Computed values

optB86b-vdW predicts that a nanosheet of S4 Te1 Zr1 in No. 10 (3 layers) has an ionization energy of 6.07 eV. PBEsol+DMFT gives Ga2 Mn1 Ni3 in No. 164 a largest long-lived d-shell local moment in the paramagnetic state of 3.496 μ_B and a largest equal-time local magnetic moment of any d shell of 3.656 μ_B. PBEsol predicts that a neutral Zr-on-Ru antisite defect in Ge2 Ru1 Zr2 in No. 127 (30-atom cell, from the pure elements) has a defect formation enthalpy ΔHf of 1.53 eV. r2SCAN+SOC gives Ir3 Mg2 Ta2 in No. 166 a density of states within about 0.4 eV of the Fermi energy of 0.339 states/eV per atom. HSE06 predicts that As replacing Si in Ca2 Pt6 Si3 in No. 157 (1 in 9) has a substitution energy of 0.51 eV. TM gives In1 Po1 Rb1 in No. 63 a theoretical band-gap energy of 0.00 eV. GFN1-xTB (tight binding) gives B replacing C (site 6 of 8) in C4 Si3 in No. 44 (6.25% B) a density of states within about 0.4 eV of the Fermi energy of 0.040 states/eV per atom. PBEsol predicts that Cr replacing Ge in Heusler MnCo2Ge (1 in 8) has a substitution energy of 1.64 eV. r2SCAN+rVV10 gives a neutral missing Cr atom (site 3 of 3) in C1 Cr1 Hf1 N1 in No. 156 (48-atom cell) a density of states within about 0.4 eV of the Fermi energy of 0.237 states/eV per atom, a spin polarization near the Fermi level of 66.88 %, a net μ_spin per cell of 27.77 μ_B and a maximum spin magnetic moment on a single atom of 2.570 μ_B. HSE06 gives a neutral Au-on-Nb antisite defect in Au1 Nb2 Pt9 in No. 123 (24-atom cell, from the pure elements) (remark: doubtful: it includes the strain energy of another functional's geometry) a defect formation enthalpy ΔHf of 3.80 eV. HSE06 predicts that C3 N6 Y2 in No. 167 has a theoretical band-gap energy of 5.27 eV. PBEsol predicts that Au5 Ti3(110) surface in No. 123 (4.8 Å film) has a surface energy γ of 1.40 J/m².